DFT results

## orthorhombic IrYZn in Cmcm, substitutional Pt on the Ir site, 1/12 substitution
r²SCAN+rVV10 results
electronic density of states near the Fermi level (within about 0.4 eV): 0.452 states/eV per atom

## CoIr, (010)-cut slab, thickness ≈ 8 Å, indexed as {0001} in the underlying hexagonal cell
PBEsol+DMFT results
largest persistent d-electron local moment in the paramagnet: 0.796 μ_B
largest instantaneous d-electron local moment: 1.661 μ_B
quasiparticle mass renormalisation: 1.764

## orthorhombic MoSe4Ta in Pmma, 2D form, 4 ML
r²SCAN+rVV10+SOC results
electronic density of states near the Fermi level (within about 0.2 eV): 0.510 states/eV per atom

## monoclinic Pb4SSe2Te in C2/m
DFT (r2SCAN) results
E_form: -0.62 eV/atom

## monoclinic Al2Au8Y(110) in C2/m, 8.1 Å thick
SG4 results
calculated VBM–CBM gap: 0.00 eV

## Hf3ZrS4Se4 in P2/m, neutral Se vacancy (next to 1 Hf and 2 Zr), 24-atom cell
DFT-PBEsol results
remark: doubtful: the moment doesn't fit the electron count, so bands are partly filled on this k-mesh
net spin magnetization integrated over the cell: 1.733 μ_B
largest on-site spin moment: 0.588 μ_B

## monoclinic C4Mo2TiZr(010) in C2/m, 6.2 Å thick
hybrid DFT (HSE06) results
calculated VBM–CBM gap: 0.00 eV

## β-CO2Rb(010), 5.6 Å thick
DFT (r2SCAN) results
mean nearest-neighbour (NN) spacing: 1.640 Å
geometric slab thickness excluding atomic radii: 4.225 Å
minimum interatomic distance: 1.219 Å

## trigonal F6InScSn in P3
rVV10 results
average electron effective mass: 0.78 m_e

## SSb6Te8, neutral Te vacancy defect (site 2 of 3) in a sheet, 30-atom simulation cell
DFT-PBEsol results
remark: doubtful
EA: 4.44 eV

## chalcopyrite ZnSnP2 in I-42d, Mg substituting for Sn, 1 in 10
DFT (r2SCAN) results
unit-cell edge length a: 5.627 Å
unit-cell edge length c: 11.37 Å
mean dopant-site bond length (CN = 4): 2.518 Å
change in average atomic volume: -0.425 %

## hexagonal BrCaHS(11-20) in P6_3mc, 6.5 Å thick
hybrid DFT (HSE06) results
calculated minimum direct energy gap: 4.862 eV

## trigonal Al4Ga4Se7Te in P3m1, substitutional Hg on the Ga site (site 2 of 4), 1/16 substitution
r²SCAN+D3(BJ) results
remark: doubtful: the moment doesn't fit the electron count, so bands are partly filled on this k-mesh
net spin magnetization integrated over the cell: 0.777 μ_B
largest on-site spin moment: 0.050 μ_B

## orthorhombic BiFeO4 in Cmmm
DFT (r2SCAN) results
bulk modulus K: 174 GPa

## trigonal CoNi2PtSi5(11-20) in P3m1, 7.5 Å thick
TASK results
work function Φ: 4.64 eV

## orthorhombic Co2CuRu3(010) in Amm2, 3.9 Å thick
PBEsol+DMFT results
calculated VBM–CBM gap: 0.00 eV

## tetragonal Nb4RhTi4(100) in I4/mmm, 9.6 Å thick
hybrid DFT (HSE06) results
work function Φ: 3.31 eV

## orthorhombic MnO8Sb2Sn in Cmmm
DFT-PBEsol results
remark: not the ground state
lowest optical-branch frequency at the BZ center (negative for an imaginary mode): 116.9 cm⁻¹

## tetragonal Au5Ba4Sr in P4/mmm
hybrid DFT (HSE06) results
electronic density of states near the Fermi level (within about 0.2 eV): 0.659 states/eV per atom

## trigonal Al4CoCu in P3m1, neutral antisite Cu on the Al sublattice (next to 6 Al, 3 Co and 3 Cu), 24 atoms per supercell, pure elements as reference
DFT (r2SCAN) results
formation energy: 0.55 eV

## tetragonal GaIr2SnSr in P4/nmm, neutral Ir vacancy defect (4-fold site), 30 atoms per supercell, pure elements as reference
DFT-PBEsol results
formation energy: 0.68 eV

## tetragonal Al2NiO4 in I4_1/amd, substitutional Mn on the Al site, 1/8 substitution
DFT (r2SCAN) results
electronic density of states near the Fermi level (within about 0.4 eV): 0.436 states/eV per atom
spin polarisation of the electronic states near the Fermi level: -99.64 %
net spin magnetization integrated over the cell: 10 μ_B
largest on-site spin moment: 2.445 μ_B

## triclinic I10RuY6 in P-1, neutral antisite Ru on the I sublattice (site 2 of 5), 34-atom simulation cell
DFT (r2SCAN) results
net spin magnetization integrated over the cell: 1 μ_B
largest on-site spin moment: 0.164 μ_B

## tetragonal Cu2MoPt3(110) in P4/mmm, 11.7 Å thick
DFT-PBEsol results
surface formation energy: 2.47 J m⁻²

## orthorhombic GaInSb2 in C222, neutral Ga vacancy defect (site 2 of 2), 36-atom simulation cell
DFT (r2SCAN) results
electronic density of states near the Fermi level (within about 0.4 eV): 0.399 states/eV per atom

## Cu2SnTe3 in Cm, Se substituting for Sn, 1 in 5
SOGGA results
electronic density of states near the Fermi level (within about 0.4 eV): 0.353 states/eV per atom

## tetragonal Ta4W5 in I4/mmm
PET-OMAD-S (machine-learned potential) results
G_VRH: 79.73 GPa
VRH Young's modulus: 215.2 GPa
elastic stiffness c11: 339.7 GPa
elastic stiffness c12: 189.5 GPa
elastic stiffness c13: 182.5 GPa
elastic stiffness c33: 354.7 GPa

## tetragonal F4KMoNaO2(100) in P4/nmm, 12.0 Å thick
BLYP results
remark: doubtful: it includes the strain energy of another functional's geometry
surface formation energy: 0.18 J m⁻²

## tetragonal FeGeHf(001) in P4/nmm, 12.4 Å thick
DFT (LDA) results
remark: doubtful: it includes the strain energy of another functional's geometry
surface formation energy: 1.38 J m⁻²

## monoclinic AsGa3P2(010) in Cc, 5.8 Å thick
DFT (LDA) results
EA: 5.14 eV

## triclinic Nb5S2 in P-1
DFT-PBEsol results
electronic density of states near the Fermi level (within about 0.4 eV): 0.707 states/eV per atom

## tetragonal Ag2SnY2 in P4/mbm
hybrid DFT (HSE06) results
electronic density of states near the Fermi level (within about 0.2 eV): 0.453 states/eV per atom